| formula | symmetry | functional | result |
|---|---|---|---|
| triclinic RhIrSe6 | #2 | r²SCAN | cell volume per atom 20.6 Å³ per atom |
| orthorhombic La3Au2Zn2Ge4 | #71 | r²SCAN | ħω_p (intraband, unscreened) 2.81 eV; lowest unscreened intraband plasma energy over electric-field directions 1.87 eV; lowest plasmon excitation energy 13.18 eV; solar absorptance αs (opaque) 48 %; visible transmittance T_vis at a film thickness of 10 nm 22 %; width of the hyperbolic region 0.00 eV |
| rhombohedral Na3Ag3MnCl8 | #166 | r2SCAN+U | cell volume per atom 22.9 Å³ per atom |
| AgAuIn2S4 | I-42m | r2SCAN+rVV10 | convex hull distance ΔE_hull 94 meV/atom; E_coh per atom 3.52 eV/atom; calculated density 5.74 g/cm³; formation energy with SOC -0.443 eV/atom |
| triclinic Se2F | #1 | r2SCAN+rVV10 shifted to the HSE06 gap | principal refractive index at 589 nm (30° from b) 2.38; RI at 589 nm (almost normal to the bc plane) 2.88; 589 nm refractive index for polarization 53° off the c-axis 4.67 |
| trigonal MgCr2S4 | #164 | r2SCAN+rVV10 | TC 296 K; magnetic ordering temperature in the mean-field approximation 495 K; asymptotic Curie temperature 495 K; magnon bandwidth W 124 meV; spin-wave stiffness 118 meV Å²; magnetic exchange stiffness (Aex) 2.3 pJ/m |
| monoclinic PbPdIO6 | #5 | r²SCAN | zz component of the Pb electric-field-gradient tensor in its principal axis system -10.8 ×10²¹ V/m²; asymmetry parameter of the electric field gradient at Pb 0.48; zz component of the I electric-field-gradient tensor in its principal axis system 3.25 ×10²¹ V/m²; asymmetry parameter of the electric field gradient at I 0.29; magnitude of the I quadrupole coupling constant 54.1 MHz; highest-frequency I NQR line 16.0 MHz |
| trigonal Ba3Mg2Au4In2 | #164 | r²SCAN | Ba 5p orbital occupancy per atom 6.0; centre of gravity of the occupied Ba 5p states with respect to the Fermi energy -13.93 eV; Au 5d orbital occupancy per atom 9.8; centre of gravity of the occupied Au 5d states with respect to the Fermi energy -4.69 eV; In 5s orbital occupancy per atom 1.6; centre of gravity of the occupied In 5s states with respect to the Fermi energy -5.44 eV |